{"compound": "V_O defect in the interface region of a-HfO2 on a-In2O3", "system": "layer: amorphous In2O3, distance from interface 2: 4.2 Å, bonded atoms: 4 In", "method": "TASK", "remark": "one site in one model; shallow levels aren't counted; the defect moves or rebonds away from this site; a lower structure may be missing", "stable charge state across the a-In2O3 band gap [e]": 2}
{"compound": "amorphous InGaZnO4 of low density (4.75 g/cm³)", "system": "O atom (of a hydroxyl; neighbours In at 2.23 Å (which has 5 O), In at 2.26 Å (5 O), Zn at 2.37 Å (4 O); H at 0.966 Å; 0.97 Å from the defect) at interstitial H (charge +1; as a hydroxyl; nearest metals In at 2.7 Å, In at 2.8 Å, Zn at 2.9 Å, In at 3.2 Å and In at 3.6 Å), 1 eV broadening, energy scale calibrated to ZnO's measured peak", "method": "r2SCAN with a full core hole", "remark": "not checked against measurements; a learned potential made the glass; includes a lasting rearrangement of the glass", "O K-edge XAS peak cross-section (1st of 3 peaks) [Mb]": 1.67, "cross section at the 2nd of 3 maxima in the O K-edge NEXAFS [Mb]": 0.68, "O K-edge XAS peak height (absolute cross section, 3rd of 3 peaks) [Mb]": 0.67}
{"compound": "Si-N bond breaking by acid hydrolysis (H3O⁺ in water, Si3N4 cluster model Si(NH2)3-NHSiH3)", "system": "microsolvated by 3 extra waters, 1 mol/L etchant, associative route", "method": "PBE0-D3(BJ)/SMD//B3LYP-D4", "remark": "this method missed its lab check", "ΔG(separated reactants → adduct IM3) at 25 °C [kJ/mol]": -24.2, "ΔG‡ of TS4 measured from the separated reactants at 25 °C (step with 3 H transfers) [kJ/mol]": -19.2, "Gibbs free energy change from the separated reactants to the fourth intermediate (an adduct) at 25 °C [kJ/mol]": -93.6, "ΔG of the fifth intermediate (adduct) vs. separated reactants at 25 °C [kJ/mol]": -54.8, "Gibbs energy of the sixth transition state relative to the separated reactants (H transfer, 25 °C) [kJ/mol]": -53.6, "INT6 adduct free energy at 25 °C referenced to infinitely separated reactants [kJ/mol]": -63.4}
{"compound": "the reaction CH3* → CH2* + H* on Al-terminated Al3Ta(110)", "method": "rev-vdW-DF2", "d_TS(C-H), breaking bond [angstrom]": 1.67, "absolute value of the transition-state imaginary frequency, frozen slab [cm⁻¹]": 928, "net adsorbate charge at the transition state from Bader analysis [e]": -1.60, "zero-point energy contribution to the forward activation barrier [eV]": -0.18}
{"compound": "monoclinic HfO2", "space_group": "P21/c", "system": "(N_i + N_i) complex, O site (3 × Hf, 2.04–2.14 Å), q = -2", "method": "r2SCAN", "remark": "such values missed their lab check", "O 1s XPS binding energy shift from the pristine host (initial-state approximation, one atom 3.3 Å away from the defect center) [eV]": -0.53, "initial-state O 1s core-level binding-energy shift relative to the perfect crystal, averaged over 2 atoms 3.4 Å from the defect center [eV]": -0.48, "O 1s XPS binding energy shift from the pristine host (initial-state approximation, one atom 3.7 Å away from the defect center) [eV]": -0.33, "O 1s XPS binding energy shift from the pristine host (initial-state approximation, one atom 4.1 Å away from the defect center) [eV]": -0.51, "O 1s XPS binding energy shift from the pristine host (initial-state approximation, one atom 5.0 Å away from the defect center) [eV]": -0.48}
{"compound": "gas-phase dissociation InMe(NHMe) → In(NHMe) + CH3", "method": "CCSD(T)//ωB97X-D3(BJ)", "remark": "not checked against measurements", "bond dissociation energy at 0 K [eV]": 0.77}
{"compound": "Al2MgO4 spinel", "space_group": "Fd-3m", "system": "Hf_Al, growth conditions chosen to minimise the dopant's formation energy, chemical potentials of -0.73 eV (Hf) and -0.41 eV (Al) referenced to the elements", "method": "r2SCAN with HSE06 band edges", "remark": "not checked against measurements", "formation energy (charge +1, Fermi level at VBM) [eV]": -3.31, "formation energy (charge -1, Fermi level at VBM) [eV]": 10.14, "formation energy with the Fermi level at midgap [eV]": 0.28}
{"compound": "SiHCl3 on the (211) surface of rhodium", "method": "detailed balance with unit sticking on r2SCAN+rVV10//rev-vdW-DF2", "remark": "the same calculation in rev-vdW-DF2 missed its lab check on binding energies; some starts fell apart, so it may be short-lived; the slab's lower magnetic state isn't used", "log10(k_d/s⁻¹) for desorption at 200 °C": 4.4, "log10(k_d/s⁻¹) for desorption at 300 °C": 6.4, "log10(k_d/s⁻¹) for desorption at 400 °C": 7.7}